DFT results

crystal	space group	functional	remark	magnetic moment [μB per atom]
orthorhombic HgCdO2	#63	DFT (r2SCAN)	-	0.00
monoclinic Zr6O	#12	DFT (r2SCAN)	-	0.00
cubic Nd3Mg	#221	DFT (PBE)	4f moments left out	0.00
orthorhombic La2CH2	#62	r²SCAN+rVV10	-	0.00
triclinic Bi2As2TeS5	#2	r²SCAN+D4	-	0.00
orthorhombic HfMnFe	#74	DFT (PBEsol)	-	0.71
rhombohedral FeSc2O4(OH)	#160	DFT (r2SCAN)	-	0.00
tetragonal RhPt7B	#107	DFT (r2SCAN)	-	0.20